Simulation summary

Calculations on HfPd (P4/nmm) with DFT (r2SCAN) yield a lowest optical phonon at the zone centre (negative if imaginary) of 104.9 cm⁻¹.

With DFT (PBEsol), we obtain for BaRhCu2 (R-3m) a lowest optical phonon at the zone centre (negative if imaginary) of 50.42 cm⁻¹, a resistivity from phonons at 300 K (in the basal plane) of 12.53 μΩ cm, a resistivity from phonons at 300 K (along c) of 48.34 μΩ cm, an electron-phonon coupling constant λ of 0.246 and an electrons' mean free path at 300 K of 10.64 nm.

With DFT (PBEsol), we obtain for AuAlF6 (R-3, no. 148) (remark: doubtful: a missing or small moment may come from starting with too little spin, or none) a lowest optical phonon at the zone centre (negative if imaginary) of -216.1 cm⁻¹.

With DFT (PBEsol), we obtain for NbRhIr2 (P4/mmm) a lowest optical phonon at the zone centre (negative if imaginary) of 140.4 cm⁻¹, a resistivity from phonons at 300 K (in the basal plane) of 7.649 μΩ cm, a resistivity from phonons at 300 K (along c) of 8.221 μΩ cm, an electron-phonon coupling constant λ of 0.229 and an electrons' mean free path at 300 K of 16.73 nm.

Calculations on ordered GaP0.4As0.4Sb0.2 (R3m, no. 160) with DFT (PBEsol) yield a lowest optical phonon at the zone centre (negative if imaginary) of 37.99 cm⁻¹.

Calculations on ScFeO3 (Amm2) with CHGNet 0.3.0 (machine-learned potential) (remark: not the ground state) yield a lowest optical phonon at the zone centre (negative if imaginary) of 140.8 cm⁻¹.

With DFT (PBEsol), we obtain for YScAl2N4 (P4/mmm, no. 123) a lowest optical phonon at the zone centre (negative if imaginary) of -228.5 cm⁻¹.

With DFT (r2SCAN), we obtain for Ga4Al2P5Sb (P3m1, no. 156) (on the lattice of Ga4Al2As5Sb) a lowest optical phonon at the zone centre (negative if imaginary) of 45.03 cm⁻¹.

Calculations on 1T-PdSe2 (+2% uniaxial strain along [0001], other dimensions held) with DFT (r2SCAN) yield a lowest optical phonon at the zone centre (negative if imaginary) of 139.5 cm⁻¹.

Calculations on ScIn3O6 (R3) with DFT (PBEsol) yield a lowest optical phonon at the zone centre (negative if imaginary) of 130.7 cm⁻¹, a mean electronic relative permittivity of 4.886, a long-wavelength refractive index (mean over directions) of 2.210 and a birefringence (extraordinary less ordinary index) of -0.070.

With r2SCAN+D3(BJ), we obtain for solid hydrogen peroxide (HO) (at 8 GPa) a lowest optical phonon at the zone centre (negative if imaginary) of 133.1 cm⁻¹.

Calculations on FeOCl-type ZrNCl with r2SCAN+D3(BJ) yield a lowest optical phonon at the zone centre (negative if imaginary) of 83.80 cm⁻¹, a mean lattice thermal conductivity at 300 K of 12.20 W/(m K) and a mean lattice thermal conductivity at 300 K with a single isotope of each element of 12.54 W/(m K).

Calculations on CaNi3B (P4mm, no. 99) with DFT (PBEsol) yield a lowest optical phonon at the zone centre (negative if imaginary) of 171.8 cm⁻¹.

With PET-OMat-S (machine-learned potential), we obtain for HfIrCu (Cmcm, no. 63) a lowest optical phonon at the zone centre (negative if imaginary) of 79.32 cm⁻¹.

With DFT (r2SCAN), we obtain for ordered Mg0.5Zn0.25Cd0.25Se (Cm, no. 8) (+1% biaxial strain in the (010) plane) a lowest optical phonon at the zone centre (negative if imaginary) of 45.84 cm⁻¹, a mean electronic relative permittivity of 5.209 and a long-wavelength refractive index (mean over directions) of 2.282.

With rVV10, we obtain for ZrSnPtS6 (Cm, no. 8) a lowest optical phonon at the zone centre (negative if imaginary) of 53.61 cm⁻¹.

With DFT (r2SCAN), we obtain for In4GaAs4Sb (R3m) a lowest optical phonon at the zone centre (negative if imaginary) of 29.09 cm⁻¹.

Calculations on Pb4GeS4Se (R3m) with hybrid DFT (HSE06) yield a lowest optical phonon at the zone centre (negative if imaginary) of -52.10 cm⁻¹.

With DFT (r2SCAN), we obtain for CoNiSn4 (R-3m, no. 166) a lowest optical phonon at the zone centre (negative if imaginary) of 79.88 cm⁻¹.

With hybrid DFT (HSE06), we obtain for LaHg3Al (I4mm, no. 107) a lowest optical phonon at the zone centre (negative if imaginary) of 37.94 cm⁻¹.

With DFT (r2SCAN), we obtain for Mo2IrSi3 (P4/mmm, no. 123) (+3% biaxial strain in the (110) plane, other dimensions held) a lowest optical phonon at the zone centre (negative if imaginary) of -29.24 cm⁻¹.

With DFT (PBEsol), we obtain for Na2BaSiTe4 (I-42m) (remark: doubtful: two programs disagree under PBEsol) a lowest optical phonon at the zone centre (negative if imaginary) of 33.58 cm⁻¹.

Calculations on MoCu4 (R-3m) with DFT (r2SCAN) yield a lowest optical phonon at the zone centre (negative if imaginary) of 68.81 cm⁻¹.

Calculations on RbZnLuBr6 (P312, no. 149) with hybrid DFT (HSE06) yield a lowest optical phonon at the zone centre (negative if imaginary) of 37.74 cm⁻¹.

Calculations on Zr4CN (Cmmm, no. 65) (-1% biaxial strain in the (010) plane) with DFT (PBEsol) yield a lowest optical phonon at the zone centre (negative if imaginary) of 53.72 cm⁻¹.

Calculations on hexagonal-diamond Ge with vdW-DF3-opt2 yield a lowest optical phonon at the zone centre (negative if imaginary) of 36.87 cm⁻¹.

With MACE-MPA-0 (machine-learned potential), we obtain for Li2SrTiO4 (I-42m) a lowest optical phonon at the zone centre (negative if imaginary) of 142.5 cm⁻¹.

With SevenNet-0 (machine-learned potential), we obtain for Ti2MoNi (P4/mmm, no. 123) a lowest optical phonon at the zone centre (negative if imaginary) of 99.41 cm⁻¹.

With DFT (PBEsol), we obtain for Ti2MoAl (Ama2) a lowest optical phonon at the zone centre (negative if imaginary) of 89.29 cm⁻¹.

Calculations on O (Cmcm, no. 63) with vdW-DF-cx yield a lowest optical phonon at the zone centre (negative if imaginary) of 95.79 cm⁻¹.

Calculations on MgLa2O4 (Imma) with PET-OMAD-S (machine-learned potential) yield a lowest optical phonon at the zone centre (negative if imaginary) of -199.0 cm⁻¹.

With hybrid DFT (HSE06), we obtain for SrMgCu2Hg2 (P-3m1, no. 164) a lowest optical phonon at the zone centre (negative if imaginary) of 48.11 cm⁻¹.